Calculated properties

- Fe2Si3 (space group Pbcn, #60): r2SCAN shifted to the HSE06 gap real part of the refractive index for E ∥ a at 589 nm 6.09, refractive index for 589 nm light polarised parallel to the b-axis 6.71, refractive index n_c at 589 nm 5.20
- V3CrGa2C2 (space group P3m1, #156): r2SCAN (remark: metallic, and in good metals electrons carry most of the heat) K/G 1.36, longitudinal elastic wave velocity (v_l) 7.16 km/s, S-wave velocity V_S 4.37 km/s, v_m 4.82 km/s, θ_D 632 K, κ_ph,min 1.7 W/(m K)
- Li2ZrTiRh2Sn2 (space group P-4m2, #115): r2SCAN E_hull 7 meV atom⁻¹, cohesive energy (E_coh) 4.63 eV atom⁻¹, ρ 7.71 g cm⁻³, ΔH_f (incl. SOC) -0.764 eV atom⁻¹
- Ba2HOBr (space group P3m1, #156): r2SCAN+rVV10 shifted to the HSE06 gap direct-transition absorption onset at α = 1 × 10⁴ cm⁻¹ 4.71 eV, calculated absorption threshold measured from the band-gap energy 0.04 eV, direct-transition absorption onset at α = 10 × 10⁴ cm⁻¹ 4.94 eV, coefficient of direct absorption for 589 nm light 0.00 per μm, ideal solar cell efficiency for a 0.5 μm thick absorber with direct absorption only 0.0 %
- Li2PuBr6 (space group P-31c, #163): r2SCAN+rVV10 shifted to the HSE06 gap calculated absorption threshold measured from the band-gap energy 0.13 eV, direct-transition absorption onset at α = 10 × 10⁴ cm⁻¹ 3.09 eV, coefficient of direct absorption for 589 nm light 0.00 per μm, ideal solar cell efficiency for a 0.5 μm thick absorber with direct absorption only 13.6 %
- ScFeCoB2 (space group I-4m2): r2SCAN hyperbolic bandwidth 0.00 eV, ⟨ε_2^inter⟩ (800–2500 nm) 37
- HfAl7 (space group Fm-3m, #225): r2SCAN compression modulus 100 GPa
- Cs2MgH4 (space group I4/mmm): r2SCAN mean atoms-in-molecules (AIM) charge on Cs 0.75 e, mean atoms-in-molecules (AIM) charge on Mg 1.64 e, mean atoms-in-molecules (AIM) charge on H -0.79 e